Formula & Space group & System & lab value & Method & Remark & Result \\
\hline
CrSi2-type NbGe$_{2}$ & - & at T = 300 K & thermal conductivity = 0.31 W/(cm K) & r2SCAN & metallic, and in good metals electrons carry most of the heat; the lattice part leaves out scattering by electrons, so may be too high & electronic thermal conductivity κ$_{e}$ at 300 K estimated using the Wiedemann-Franz law 13 W m⁻¹ K⁻¹; lattice thermal conductivity (k$_{L}$) 10 W m⁻¹ K⁻¹; phonon thermal conductivity of the isotopically pure crystal 11 W m⁻¹ K⁻¹; lattice thermal conductivity at a grain size of 100 nm 6.4 W m⁻¹ K⁻¹; lattice thermal diffusivity (D$_{lat}$) 4.1 mm²/s; isochoric heat capacity Cv 2.40 MJ/(m³ K); specific-heat-weighted anharmonic phonon linewidth in percent of frequency 0.40 \\
Ni3N & P6322 & at 300 K & - & r2SCAN & metallic, and in good metals electrons carry most of the heat; the lattice part leaves out scattering by electrons, so may be too high & electronic thermal conductivity κ$_{e}$ at 300 K estimated using the Wiedemann-Franz law 26 W m⁻¹ K⁻¹; lattice thermal conductivity (k$_{L}$) 6.4 W m⁻¹ K⁻¹; phonon thermal conductivity of the isotopically pure crystal 6.6 W m⁻¹ K⁻¹; lattice thermal conductivity at a grain size of 100 nm 5.1 W m⁻¹ K⁻¹; lattice thermal diffusivity (D$_{lat}$) 1.8 mm²/s; isochoric heat capacity Cv 3.61 MJ/(m³ K); specific-heat-weighted anharmonic phonon linewidth in percent of frequency 0.95 \\
tetragonal Mn$_{2}$Ga$_{5}$ & No. 127 & at T = 300 K & - & r2SCAN & metallic, and in good metals electrons carry most of the heat; the lattice part leaves out scattering by electrons, so may be too high & electronic thermal conductivity at 300 K from the Wiedemann–Franz law (PBEsol) 21 W m⁻¹ K⁻¹; κ$_{L}$ along a 3.2 W m⁻¹ K⁻¹; phonon thermal conductivity along b 3.2 W m⁻¹ K⁻¹; lattice thermal conductivity along the c axis 9.1 W m⁻¹ K⁻¹ \\
trigonal Ti$_{3}$O & No. 163 & at T = 300 K & Ti3O (phase not stated): thermal conductivity = 2.92 W/(m K) (300 to 1100 K) & r2SCAN & metallic, and in good metals electrons carry most of the heat; the lattice part leaves out scattering by electrons, so may be too high & electronic thermal conductivity at 300 K from the Wiedemann–Franz law (PBEsol) 5.8 W m⁻¹ K⁻¹; κ$_{L}$ along a 15 W m⁻¹ K⁻¹; phonon thermal conductivity along b 15 W m⁻¹ K⁻¹; lattice thermal conductivity along the c axis 21 W m⁻¹ K⁻¹ \\
C40 NbSi$_{2}$ & No. 180 & at T = 300 K & thermal conductivity = 16.6 W/(m K) (293 K) & r2SCAN & metallic, and in good metals electrons carry most of the heat; the lattice part leaves out scattering by electrons, so may be too high & electronic thermal conductivity κ$_{e}$ at 300 K estimated using the Wiedemann-Franz law 24 W m⁻¹ K⁻¹; κ$_{L}$ along a 22 W m⁻¹ K⁻¹; phonon thermal conductivity along b 22 W m⁻¹ K⁻¹; lattice thermal conductivity along the c axis 27 W m⁻¹ K⁻¹ \\
L10 MnPd & P4/mmm & at 300 K & - & r2SCAN & metallic, and in good metals electrons carry most of the heat; the lattice part leaves out scattering by electrons, so may be too high & electronic thermal conductivity at 300 K from the Wiedemann–Franz law (PBEsol) 61 W m⁻¹ K⁻¹; lattice thermal conductivity (k$_{L}$) 13 W m⁻¹ K⁻¹; phonon thermal conductivity of the isotopically pure crystal 14 W m⁻¹ K⁻¹; lattice thermal conductivity at a grain size of 100 nm 10 W m⁻¹ K⁻¹; lattice thermal diffusivity (D$_{lat}$) 4.9 mm²/s; isochoric heat capacity Cv 2.67 MJ/(m³ K); specific-heat-weighted anharmonic phonon linewidth in percent of frequency 0.80 \\
orthorhombic MnB$_{4}$ & No. 58 & at T = 300 K & - & r2SCAN & metallic, and in good metals electrons carry most of the heat; the lattice part leaves out scattering by electrons, so may be too high & electronic thermal conductivity at 300 K from the Wiedemann–Franz law (PBEsol) 20 W m⁻¹ K⁻¹; lattice thermal conductivity (k$_{L}$) 69 W m⁻¹ K⁻¹; phonon thermal conductivity of the isotopically pure crystal 73 W m⁻¹ K⁻¹; lattice thermal conductivity at a grain size of 100 nm 31 W m⁻¹ K⁻¹; lattice thermal diffusivity (D$_{lat}$) 21 mm²/s; isochoric heat capacity Cv 3.21 MJ/(m³ K); specific-heat-weighted anharmonic phonon linewidth in percent of frequency 0.33 \\
hexagonal CoRu$_{3}$ & No. 187 & at T = 300 K & - & r2SCAN & metallic, and in good metals electrons carry most of the heat; the lattice part leaves out scattering by electrons, so may be too high & electronic thermal conductivity at 300 K from the Wiedemann–Franz law (PBEsol) 75 W m⁻¹ K⁻¹; κ$_{L}$ along a 17 W m⁻¹ K⁻¹; phonon thermal conductivity along b 17 W m⁻¹ K⁻¹; lattice thermal conductivity along the c axis 15 W m⁻¹ K⁻¹ \\
L11 PtCu & R-3m & at 300 K & - & r2SCAN & metallic, and in good metals electrons carry most of the heat; the lattice part leaves out scattering by electrons, so may be too high & electronic thermal conductivity κ$_{e}$ at 300 K estimated using the Wiedemann-Franz law 220 W m⁻¹ K⁻¹; lattice thermal conductivity (k$_{L}$) 6.0 W m⁻¹ K⁻¹; phonon thermal conductivity of the isotopically pure crystal 6.0 W m⁻¹ K⁻¹; lattice thermal conductivity at a grain size of 100 nm 4.6 W m⁻¹ K⁻¹; lattice thermal diffusivity (D$_{lat}$) 2.0 mm²/s; isochoric heat capacity Cv 2.92 MJ/(m³ K); specific-heat-weighted anharmonic phonon linewidth in percent of frequency 2.8 \\
CuAl2-type FeSn$_{2}$ & - & at T = 300 K & - & r2SCAN & metallic, and in good metals electrons carry most of the heat; the lattice part leaves out scattering by electrons, so may be too high & electronic thermal conductivity at 300 K from the Wiedemann–Franz law (PBEsol) 21 W m⁻¹ K⁻¹; lattice thermal conductivity (k$_{L}$) 5.2 W m⁻¹ K⁻¹; phonon thermal conductivity of the isotopically pure crystal 5.3 W m⁻¹ K⁻¹; lattice thermal conductivity at a grain size of 100 nm 3.3 W m⁻¹ K⁻¹; lattice thermal diffusivity (D$_{lat}$) 2.5 mm²/s; isochoric heat capacity Cv 2.08 MJ/(m³ K); specific-heat-weighted anharmonic phonon linewidth in percent of frequency 1.4 \\
FeB-type HfSi & Pnma & at 300 K & - & r2SCAN & metallic, and in good metals electrons carry most of the heat; the lattice part leaves out scattering by electrons, so may be too high & electronic thermal conductivity κ$_{e}$ at 300 K estimated using the Wiedemann-Franz law 41 W m⁻¹ K⁻¹; κ$_{L}$ along a 36 W m⁻¹ K⁻¹; phonon thermal conductivity along b 46 W m⁻¹ K⁻¹; lattice thermal conductivity along the c axis 37 W m⁻¹ K⁻¹ \\
monoclinic ordered NiGe$_{0.5}$Si$_{0.5}$ & No. 11 & at T = 300 K & - & r2SCAN & metallic, and in good metals electrons carry most of the heat; the lattice part leaves out scattering by electrons, so may be too high & electronic thermal conductivity κ$_{e}$ at 300 K estimated using the Wiedemann-Franz law 70 W m⁻¹ K⁻¹; lattice thermal conductivity (k$_{L}$) 7.4 W m⁻¹ K⁻¹; phonon thermal conductivity of the isotopically pure crystal 7.6 W m⁻¹ K⁻¹; lattice thermal conductivity at a grain size of 100 nm 5.1 W m⁻¹ K⁻¹; lattice thermal diffusivity (D$_{lat}$) 2.5 mm²/s; isochoric heat capacity Cv 2.96 MJ/(m³ K); specific-heat-weighted anharmonic phonon linewidth in percent of frequency 1.2 \\
Ta2N & P-31m & at 300 K & Ta2N (hexagonal): thermal conductivity = 10.05 W/(m K) & r2SCAN & metallic, and in good metals electrons carry most of the heat; the lattice part leaves out scattering by electrons, so may be too high & electronic thermal conductivity κ$_{e}$ at 300 K estimated using the Wiedemann-Franz law 25 W m⁻¹ K⁻¹; lattice thermal conductivity (k$_{L}$) 37 W m⁻¹ K⁻¹; phonon thermal conductivity of the isotopically pure crystal 37 W m⁻¹ K⁻¹; lattice thermal conductivity at a grain size of 100 nm 19 W m⁻¹ K⁻¹; lattice thermal diffusivity (D$_{lat}$) 14 mm²/s; isochoric heat capacity Cv 2.55 MJ/(m³ K); specific-heat-weighted anharmonic phonon linewidth in percent of frequency 0.13 \\
epsilon-NiIn & No. 191 & at T = 300 K & - & r2SCAN & metallic, and in good metals electrons carry most of the heat; the lattice part leaves out scattering by electrons, so may be too high & electronic thermal conductivity κ$_{e}$ at 300 K estimated using the Wiedemann-Franz law 89 W m⁻¹ K⁻¹; lattice thermal conductivity (k$_{L}$) 5.6 W m⁻¹ K⁻¹; phonon thermal conductivity of the isotopically pure crystal 5.7 W m⁻¹ K⁻¹; lattice thermal conductivity at a grain size of 100 nm 4.3 W m⁻¹ K⁻¹; lattice thermal diffusivity (D$_{lat}$) 2.4 mm²/s; isochoric heat capacity Cv 2.31 MJ/(m³ K); specific-heat-weighted anharmonic phonon linewidth in percent of frequency 1.3 \\
rhombohedral Zr$_{3}$O & No. 155 & at T = 300 K & - & r2SCAN & metallic, and in good metals electrons carry most of the heat; the lattice part leaves out scattering by electrons, so may be too high & electronic thermal conductivity κ$_{e}$ at 300 K estimated using the Wiedemann-Franz law 7.2 W m⁻¹ K⁻¹; lattice thermal conductivity (k$_{L}$) 11 W m⁻¹ K⁻¹; phonon thermal conductivity of the isotopically pure crystal 12 W m⁻¹ K⁻¹; lattice thermal conductivity at a grain size of 100 nm 6.9 W m⁻¹ K⁻¹; lattice thermal diffusivity (D$_{lat}$) 5.4 mm²/s; isochoric heat capacity Cv 2.05 MJ/(m³ K); specific-heat-weighted anharmonic phonon linewidth in percent of frequency 0.48 \\
MoNi4 & I4/m & at 300 K & - & r2SCAN & metallic, and in good metals electrons carry most of the heat; the lattice part leaves out scattering by electrons, so may be too high & electronic thermal conductivity κ$_{e}$ at 300 K estimated using the Wiedemann-Franz law 22 W m⁻¹ K⁻¹; κ$_{L}$ along a 18 W m⁻¹ K⁻¹; phonon thermal conductivity along b 18 W m⁻¹ K⁻¹; lattice thermal conductivity along the c axis 22 W m⁻¹ K⁻¹ \\